{"formula": "amorphous Ga-Zn-O with Ga:Zn = 2:1", "case": "O atom (neighbours Ga at 1.79 Å (which has 4 O), Zn at 1.93 Å (4 O), Zn at 1.98 Å (5 O); 2.39 Å from the defect) at interstitial H (charge 0; as H on metal; nearest metals Zn at 1.7 Å, Ga at 1.9 Å, Ga at 2.6 Å, Zn at 2.8 Å and Ga at 3.4 Å)", "xc": "LAK on r²SCAN geometries", "remark": "a learned potential made the glass; the structure isn't a minimum in HSE06; this form is never the stable one in HSE06", "¹⁷O Fermi contact term [MHz]": -38.1, "smallest-magnitude principal value of the ¹⁷O hyperfine tensor [MHz]": -25.3, "¹⁷O hyperfine tensor eigenvalue of second-largest magnitude [MHz]": -25.5, "oxygen-17 principal hyperfine parameter A of largest magnitude [MHz]": -63.5}
{"formula": "a-InGaZnO4 at a low density of 5.24 g/cm³", "case": "O atom (neighbours Ga at 1.93 Å (which has 5 O), In at 2.15 Å (4 O), In at 2.19 Å (6 O), In at 2.21 Å (5 O); 3.16 Å from the defect) at an O vacancy (charge +1; the missing O was bonded to 1 In, 1 Ga and 1 Zn; nearest metals In at 2.3 Å, Zn at 2.6 Å, Zn at 2.8 Å, Ga at 2.9 Å and In at 3.1 Å)", "xc": "LAK on r²SCAN geometries", "remark": "not checked against measurements; a learned potential made the glass; it may ionize in a larger cell; this form is never the stable one in HSE06", "¹⁷O Fermi contact term [MHz]": -86.0, "smallest-magnitude principal value of the ¹⁷O hyperfine tensor [MHz]": -78.0, "¹⁷O hyperfine tensor eigenvalue of second-largest magnitude [MHz]": -78.0, "oxygen-17 principal hyperfine parameter A of largest magnitude [MHz]": -101}
{"formula": "a-In–Ga–Zn–O with cation ratio In:Ga:Zn = 5:1:6", "case": "O atom (neighbours Zn at 1.92 Å (which has 4 O), Zn at 2.08 Å (5 O), Zn at 2.14 Å (5 O), In at 2.19 Å (6 O); 2.4 Å from the defect) at interstitial H (charge 0; as H on metal; nearest metals Zn at 1.8 Å, Zn at 1.8 Å, Zn at 1.8 Å, In at 2.9 Å and Zn at 3.3 Å)", "xc": "r2SCAN meta-GGA", "remark": "a learned potential made the glass; the structure isn't a minimum in HSE06; this form is never the stable one in HSE06", "¹⁷O Fermi contact term [MHz]": -22.9, "smallest-magnitude principal value of the ¹⁷O hyperfine tensor [MHz]": -2.3, "¹⁷O hyperfine tensor eigenvalue of second-largest magnitude [MHz]": -2.8, "oxygen-17 principal hyperfine parameter A of largest magnitude [MHz]": -63.7}
{"formula": "amorphous Ga-Zn-O with Ga:Zn = 1:5", "case": "O atom (neighbours Zn at 1.93 Å (which has 3 O), Zn at 1.95 Å (4 O), Zn at 2.00 Å (4 O), Zn at 2.14 Å (5 O); 3.65 Å from the defect) at an O vacancy (charge +1; the missing O was bonded to 5 Zn; nearest metals Zn at 2.2 Å, Zn at 2.2 Å, Zn at 2.3 Å, Zn at 2.4 Å and Zn at 2.7 Å)", "xc": "HSE06 on r²SCAN geometries", "remark": "not checked against measurements; a learned potential made the glass; it may ionize in a larger cell; this form is never the stable one in HSE06", "¹⁷O Fermi contact term [MHz]": -39.0, "smallest-magnitude principal value of the ¹⁷O hyperfine tensor [MHz]": -30.3, "¹⁷O hyperfine tensor eigenvalue of second-largest magnitude [MHz]": -30.7, "oxygen-17 principal hyperfine parameter A of largest magnitude [MHz]": -56.1}
{"formula": "amorphous In-Ga-Zn oxide (In:Ga:Zn = 2:1:1)", "case": "O atom (neighbours In at 2.05 Å (which has 5 O), In at 2.06 Å (5 O), In at 2.17 Å (6 O); 2.97 Å from the defect) at an O vacancy (charge +1; the missing O was bonded to 3 In and 1 Ga; nearest metals In at 1.9 Å, Ga at 2.2 Å, In at 2.7 Å, In at 3.4 Å and In at 3.6 Å)", "xc": "r2SCAN meta-GGA", "remark": "not checked against measurements; a learned potential made the glass; this form is never the stable one in HSE06", "¹⁷O Fermi contact term [MHz]": -61.9, "smallest-magnitude principal value of the ¹⁷O hyperfine tensor [MHz]": -50.5, "¹⁷O hyperfine tensor eigenvalue of second-largest magnitude [MHz]": -50.9, "oxygen-17 principal hyperfine parameter A of largest magnitude [MHz]": -84.2}
{"formula": "amorphous Ga-Zn-O with Ga:Zn = 1:1", "case": "O atom (neighbours Ga at 1.87 Å (which has 3 O), Ga at 1.93 Å (5 O), Zn at 2.10 Å (4 O), Zn at 2.21 Å (5 O); 2.3 Å from the defect) at an O vacancy (charge +1; the missing O was bonded to 1 Ga and 2 Zn; nearest metals Ga at 1.8 Å, Zn at 2.1 Å, Zn at 2.2 Å, Ga at 2.9 Å and Ga at 3.3 Å)", "xc": "HSE06 on r²SCAN geometries", "remark": "not checked against measurements; a learned potential made the glass; this form is never the stable one in HSE06", "¹⁷O Fermi contact term [MHz]": -79.0, "smallest-magnitude principal value of the ¹⁷O hyperfine tensor [MHz]": -60.0, "¹⁷O hyperfine tensor eigenvalue of second-largest magnitude [MHz]": -61.0, "oxygen-17 principal hyperfine parameter A of largest magnitude [MHz]": -115}
{"formula": "amorphous In-Zn oxide (In:Zn = 1:3)", "case": "O atom (neighbours Zn at 1.96 Å (which has 4 O), Zn at 1.99 Å (5 O), Zn at 2.00 Å (4 O), In at 2.34 Å (6 O); 3.44 Å from the defect) at an O vacancy (charge +1; the missing O was bonded to 2 In and 2 Zn; nearest metals Zn at 1.8 Å, Zn at 2.3 Å, In at 2.4 Å, In at 2.6 Å and Zn at 2.8 Å)", "xc": "LAK on r²SCAN geometries", "remark": "not checked against measurements; a learned potential made the glass; it may ionize in a larger cell; this form is never the stable one in HSE06", "¹⁷O Fermi contact term [MHz]": -46.4, "smallest-magnitude principal value of the ¹⁷O hyperfine tensor [MHz]": -38.4, "¹⁷O hyperfine tensor eigenvalue of second-largest magnitude [MHz]": -38.7, "oxygen-17 principal hyperfine parameter A of largest magnitude [MHz]": -62.0}
{"formula": "a-In–Ga–Zn–O with cation ratio In:Ga:Zn = 3:1:2", "case": "O atom (neighbours Ga at 1.89 Å (which has 4 O), In at 2.19 Å (4 O), In at 2.20 Å (6 O), In at 2.57 Å (5 O); 3.39 Å from the defect) at an O vacancy (charge +1; the missing O was bonded to 1 In, 1 Ga and 2 Zn; nearest metals Ga at 1.8 Å, In at 2.0 Å, Zn at 2.6 Å, Zn at 2.8 Å and Zn at 2.9 Å)", "xc": "LAK on r²SCAN geometries", "remark": "not checked against measurements; a learned potential made the glass; the structure isn't a minimum in HSE06; this form is never the stable one in HSE06", "¹⁷O Fermi contact term [MHz]": -48.0, "smallest-magnitude principal value of the ¹⁷O hyperfine tensor [MHz]": -36.9, "¹⁷O hyperfine tensor eigenvalue of second-largest magnitude [MHz]": -37.1, "oxygen-17 principal hyperfine parameter A of largest magnitude [MHz]": -69.9}
{"formula": "a-In–Ga–Zn–O with cation ratio In:Ga:Zn = 1:1:2", "case": "O atom (neighbours Ga at 1.88 Å (which has 4 O), Zn at 2.00 Å (4 O), In at 2.10 Å (4 O), Zn at 2.21 Å (5 O); 3.78 Å from the defect) at an O vacancy (charge +1; the missing O was bonded to 2 In and 2 Zn; nearest metals In at 2.0 Å, Zn at 2.0 Å, In at 2.5 Å, Zn at 2.6 Å and Zn at 3.5 Å)", "xc": "HSE06 on r²SCAN geometries", "remark": "not checked against measurements; a learned potential made the glass; this form is never the stable one in HSE06", "¹⁷O Fermi contact term [MHz]": -29.4, "smallest-magnitude principal value of the ¹⁷O hyperfine tensor [MHz]": -20.9, "¹⁷O hyperfine tensor eigenvalue of second-largest magnitude [MHz]": -21.2, "oxygen-17 principal hyperfine parameter A of largest magnitude [MHz]": -46.0}
{"formula": "amorphous Ga2O3", "case": "O atom (neighbours Ga at 1.83 Å (which has 4 O), Ga at 1.92 Å (3 O), Ga at 2.04 Å (5 O), Ga at 2.29 Å (6 O); 2.67 Å from the defect) at an O vacancy (charge +1; the missing O was bonded to 3 Ga; nearest metals Ga at 1.9 Å, Ga at 2.4 Å, Ga at 3.0 Å, Ga at 3.2 Å and Ga at 3.7 Å)", "xc": "r2SCAN meta-GGA", "remark": "not checked against measurements; a learned potential made the glass; this form is never the stable one in HSE06", "¹⁷O Fermi contact term [MHz]": -72.8, "smallest-magnitude principal value of the ¹⁷O hyperfine tensor [MHz]": -59.7, "¹⁷O hyperfine tensor eigenvalue of second-largest magnitude [MHz]": -59.9, "oxygen-17 principal hyperfine parameter A of largest magnitude [MHz]": -98.9}
{"formula": "amorphous Ga-Zn-O with Ga:Zn = 5:1", "case": "O atom (neighbours Ga at 1.93 Å (which has 4 O), Ga at 1.94 Å (4 O), Ga at 2.13 Å (4 O), Ga at 2.16 Å (4 O); 1.75 Å from the defect) at an O vacancy (charge +1; the missing O was bonded to 2 Ga and 2 Zn; nearest metals Ga at 2.0 Å, Ga at 2.1 Å, Zn at 2.5 Å, Zn at 2.7 Å and Ga at 3.1 Å)", "xc": "r2SCAN meta-GGA", "remark": "not checked against measurements; a learned potential made the glass; this form is never the stable one in HSE06", "¹⁷O Fermi contact term [MHz]": -235, "smallest-magnitude principal value of the ¹⁷O hyperfine tensor [MHz]": -225, "¹⁷O hyperfine tensor eigenvalue of second-largest magnitude [MHz]": -226, "oxygen-17 principal hyperfine parameter A of largest magnitude [MHz]": -253}
{"formula": "a-In–Ga–Zn–O with cation ratio In:Ga:Zn = 1:3:2", "case": "O atom (neighbours Ga at 1.90 Å (which has 3 O), Ga at 1.92 Å (5 O), Zn at 2.04 Å (4 O); 3.08 Å from the defect) at an O vacancy holding one H (charge 0; as H on metal; the missing O was bonded to 2 Ga and 1 Zn; nearest metals Ga at 1.6 Å, Ga at 1.9 Å, Zn at 2.2 Å, Ga at 3.2 Å and Ga at 3.3 Å)", "xc": "LAK on r²SCAN geometries", "remark": "not checked against measurements; a learned potential made the glass; this form is never the stable one in HSE06", "¹⁷O Fermi contact term [MHz]": -52.1, "smallest-magnitude principal value of the ¹⁷O hyperfine tensor [MHz]": -36.6, "¹⁷O hyperfine tensor eigenvalue of second-largest magnitude [MHz]": -36.9, "oxygen-17 principal hyperfine parameter A of largest magnitude [MHz]": -82.8}
{"formula": "a-In–Ga–Zn–O with cation ratio In:Ga:Zn = 2:1:3", "case": "O atom (neighbours Zn at 2.02 Å (which has 4 O), In at 2.21 Å (5 O), In at 2.21 Å (4 O), In at 2.23 Å (6 O); 3.27 Å from the defect) at an O vacancy (charge +1; the missing O was bonded to 2 In and 2 Zn; nearest metals Zn at 2.0 Å, In at 2.0 Å, In at 2.4 Å, Zn at 2.8 Å and In at 3.4 Å)", "xc": "r2SCAN meta-GGA", "remark": "not checked against measurements; a learned potential made the glass; it may ionize in a larger cell; this form is never the stable one in HSE06", "¹⁷O Fermi contact term [MHz]": -101, "smallest-magnitude principal value of the ¹⁷O hyperfine tensor [MHz]": -91.0, "¹⁷O hyperfine tensor eigenvalue of second-largest magnitude [MHz]": -91.0, "oxygen-17 principal hyperfine parameter A of largest magnitude [MHz]": -121}
{"formula": "a-In–Ga–Zn–O with cation ratio In:Ga:Zn = 4:1:1", "case": "O atom (neighbours In at 2.13 Å (which has 5 O), In at 2.22 Å (5 O), In at 2.29 Å (5 O), In at 2.32 Å (5 O); 2.49 Å from the defect) at an O vacancy (charge +1; the missing O was bonded to 2 In and 1 Ga; nearest metals In at 1.9 Å, In at 2.0 Å, Ga at 2.8 Å, In at 3.2 Å and In at 4.0 Å)", "xc": "r2SCAN meta-GGA", "remark": "not checked against measurements; a learned potential made the glass; it may ionize in a larger cell; this form is never the stable one in HSE06", "¹⁷O Fermi contact term [MHz]": -64.6, "smallest-magnitude principal value of the ¹⁷O hyperfine tensor [MHz]": -58.0, "¹⁷O hyperfine tensor eigenvalue of second-largest magnitude [MHz]": -58.2, "oxygen-17 principal hyperfine parameter A of largest magnitude [MHz]": -77.4}
{"formula": "a-In–Ga–Zn–O with cation ratio In:Ga:Zn = 2:1:2", "case": "O atom (neighbours Zn at 1.99 Å (which has 4 O), In at 2.10 Å (5 O), In at 2.17 Å (6 O), In at 2.18 Å (5 O); 2.84 Å from the defect) at an O vacancy (charge +1; the missing O was bonded to 2 In and 1 Zn; nearest metals In at 2.0 Å, In at 2.1 Å, Zn at 2.3 Å, Zn at 2.9 Å and Ga at 3.6 Å)", "xc": "LAK on r²SCAN geometries", "remark": "not checked against measurements; a learned potential made the glass; it may ionize in a larger cell; this form is never the stable one in HSE06", "¹⁷O Fermi contact term [MHz]": -66.0, "smallest-magnitude principal value of the ¹⁷O hyperfine tensor [MHz]": -58.6, "¹⁷O hyperfine tensor eigenvalue of second-largest magnitude [MHz]": -58.8, "oxygen-17 principal hyperfine parameter A of largest magnitude [MHz]": -80.5}
{"formula": "a-In–Ga–Zn–O with cation ratio In:Ga:Zn = 1:3:6", "case": "O atom (neighbours Zn at 1.90 Å (which has 2 O), Zn at 2.08 Å (4 O), Zn at 2.12 Å (4 O), Zn at 2.18 Å (4 O), Zn at 2.23 Å (5 O); 3.05 Å from the defect) at an O vacancy (charge +1; the missing O was bonded to 1 Ga and 3 Zn; nearest metals Zn at 1.7 Å, Zn at 2.0 Å, Zn at 2.6 Å, Ga at 2.7 Å and Ga at 3.4 Å)", "xc": "LAK on r²SCAN geometries", "remark": "not checked against measurements; a learned potential made the glass; this form is never the stable one in HSE06", "¹⁷O Fermi contact term [MHz]": -45.2, "smallest-magnitude principal value of the ¹⁷O hyperfine tensor [MHz]": -34.5, "¹⁷O hyperfine tensor eigenvalue of second-largest magnitude [MHz]": -35.0, "oxygen-17 principal hyperfine parameter A of largest magnitude [MHz]": -66.0}
{"formula": "amorphous Ga-Zn oxide (Ga:Zn = 1:2)", "case": "O atom (neighbours Ga at 1.81 Å (which has 4 O), Zn at 1.86 Å (2 O), Zn at 1.96 Å (4 O); 5.73 Å from the defect) at an O vacancy holding one H (charge 0; as H on metal; the missing O was bonded to 1 Ga and 2 Zn; nearest metals Ga at 1.8 Å, Zn at 1.9 Å, Zn at 2.1 Å, Zn at 3.0 Å and Ga at 3.4 Å)", "xc": "HSE06 on r²SCAN geometries", "remark": "not checked against measurements; a learned potential made the glass; this form is never the stable one in HSE06", "¹⁷O Fermi contact term [MHz]": -40.6, "smallest-magnitude principal value of the ¹⁷O hyperfine tensor [MHz]": -31.1, "¹⁷O hyperfine tensor eigenvalue of second-largest magnitude [MHz]": -31.5, "oxygen-17 principal hyperfine parameter A of largest magnitude [MHz]": -59.1}
{"formula": "amorphous In-Zn oxide (In:Zn = 1:2)", "case": "O atom (neighbours Zn at 1.97 Å (which has 4 O), Zn at 2.03 Å (5 O), In at 2.18 Å (5 O), In at 2.26 Å (6 O); 2.44 Å from the defect) at interstitial H (charge 0; as H on metal; nearest metals Zn at 1.7 Å, Zn at 1.8 Å, In at 2.3 Å, In at 2.7 Å and Zn at 3.5 Å)", "xc": "r2SCAN meta-GGA", "remark": "a learned potential made the glass; this form is never the stable one in HSE06", "¹⁷O Fermi contact term [MHz]": -27.0, "smallest-magnitude principal value of the ¹⁷O hyperfine tensor [MHz]": -13.7, "¹⁷O hyperfine tensor eigenvalue of second-largest magnitude [MHz]": -13.7, "oxygen-17 principal hyperfine parameter A of largest magnitude [MHz]": -53.5}
{"formula": "a-In–Ga–Zn–O with cation ratio In:Ga:Zn = 10:1:1", "case": "O atom (neighbours In at 2.11 Å (which has 4 O), In at 2.14 Å (6 O), In at 2.20 Å (5 O), In at 2.21 Å (6 O); 2.64 Å from the defect) at an O vacancy (charge +1; the missing O was bonded to 4 In; nearest metals In at 2.2 Å, In at 2.2 Å, In at 2.3 Å, In at 2.3 Å and In at 3.4 Å)", "xc": "LAK on r²SCAN geometries", "remark": "not checked against measurements; a learned potential made the glass; it may ionize in a larger cell; this form is never the stable one in HSE06", "¹⁷O Fermi contact term [MHz]": -64.6, "smallest-magnitude principal value of the ¹⁷O hyperfine tensor [MHz]": -56.5, "¹⁷O hyperfine tensor eigenvalue of second-largest magnitude [MHz]": -56.7, "oxygen-17 principal hyperfine parameter A of largest magnitude [MHz]": -80.6}
{"formula": "a-In–Ga–Zn–O with cation ratio In:Ga:Zn = 1:2:1", "case": "O atom (neighbours Ga at 1.89 Å (which has 4 O), In at 2.20 Å (5 O), In at 2.24 Å (5 O); 2.34 Å from the defect) at an O vacancy (charge +1; the missing O was bonded to 3 In; nearest metals In at 2.0 Å, In at 2.2 Å, In at 2.8 Å, Ga at 3.3 Å and Ga at 3.9 Å)", "xc": "r2SCAN meta-GGA", "remark": "not checked against measurements; a learned potential made the glass; this form is never the stable one in HSE06", "¹⁷O Fermi contact term [MHz]": -76.7, "smallest-magnitude principal value of the ¹⁷O hyperfine tensor [MHz]": -67.0, "¹⁷O hyperfine tensor eigenvalue of second-largest magnitude [MHz]": -67.1, "oxygen-17 principal hyperfine parameter A of largest magnitude [MHz]": -96.0}
{"formula": "amorphous In-Zn-O with In:Zn = 1:1", "case": "O atom (neighbours Zn at 1.96 Å (which has 4 O), Zn at 2.08 Å (4 O), In at 2.19 Å (6 O), In at 2.30 Å (4 O); 3.78 Å from the defect) at an O vacancy (charge +1; the missing O was bonded to 1 In and 2 Zn; nearest metals Zn at 1.8 Å, In at 2.0 Å, Zn at 2.3 Å, Zn at 3.4 Å and Zn at 3.5 Å)", "xc": "HSE06 on r²SCAN geometries", "remark": "not checked against measurements; a learned potential made the glass; this form is never the stable one in HSE06", "¹⁷O Fermi contact term [MHz]": -31.8, "smallest-magnitude principal value of the ¹⁷O hyperfine tensor [MHz]": -21.4, "¹⁷O hyperfine tensor eigenvalue of second-largest magnitude [MHz]": -21.6, "oxygen-17 principal hyperfine parameter A of largest magnitude [MHz]": -52.2}
{"formula": "amorphous In-Ga oxide (In:Ga = 1:5)", "case": "O atom (neighbours Ga at 1.86 Å (which has 4 O), Ga at 1.93 Å (5 O), In at 2.04 Å (5 O); 2.59 Å from the defect) at interstitial H (charge 0; as unbonded H; nearest metals Ga at 2.2 Å, Ga at 2.9 Å, Ga at 3.0 Å, Ga at 3.1 Å and Ga at 3.1 Å)", "xc": "HSE06 on r²SCAN geometries", "remark": "a learned potential made the glass; this form is never the stable one in HSE06", "¹⁷O Fermi contact term [MHz]": -7.5, "smallest-magnitude principal value of the ¹⁷O hyperfine tensor [MHz]": -1.2, "¹⁷O hyperfine tensor eigenvalue of second-largest magnitude [MHz]": -1.4, "oxygen-17 principal hyperfine parameter A of largest magnitude [MHz]": -19.9}
{"formula": "a-In–Ga–Zn–O with cation ratio In:Ga:Zn = 3:1:1", "case": "O atom (neighbours Ga at 2.10 Å (which has 5 O), In at 2.16 Å (6 O), In at 2.17 Å (6 O), In at 2.28 Å (4 O); 3.08 Å from the defect) at an O vacancy (charge +1; the missing O was bonded to 4 In; nearest metals In at 2.1 Å, In at 2.2 Å, In at 2.6 Å, In at 2.6 Å and In at 3.7 Å)", "xc": "r2SCAN meta-GGA", "remark": "not checked against measurements; a learned potential made the glass; it may ionize in a larger cell; this form is never the stable one in HSE06", "¹⁷O Fermi contact term [MHz]": -59.0, "smallest-magnitude principal value of the ¹⁷O hyperfine tensor [MHz]": -51.3, "¹⁷O hyperfine tensor eigenvalue of second-largest magnitude [MHz]": -51.6, "oxygen-17 principal hyperfine parameter A of largest magnitude [MHz]": -73.9}
{"formula": "a-In–Ga–Zn–O with cation ratio In:Ga:Zn = 2:3:1", "case": "O atom (neighbours Zn at 2.00 Å (which has 4 O), In at 2.19 Å (6 O), In at 2.23 Å (4 O), In at 2.25 Å (6 O); 3.45 Å from the defect) at an O vacancy (charge +1; the missing O was bonded to 1 In, 1 Ga and 1 Zn; nearest metals In at 1.9 Å, Zn at 2.3 Å, Ga at 2.6 Å, In at 3.0 Å and In at 3.2 Å)", "xc": "r2SCAN meta-GGA", "remark": "not checked against measurements; a learned potential made the glass; this form is never the stable one in HSE06", "¹⁷O Fermi contact term [MHz]": -53.3, "smallest-magnitude principal value of the ¹⁷O hyperfine tensor [MHz]": -45.4, "¹⁷O hyperfine tensor eigenvalue of second-largest magnitude [MHz]": -45.5, "oxygen-17 principal hyperfine parameter A of largest magnitude [MHz]": -69.2}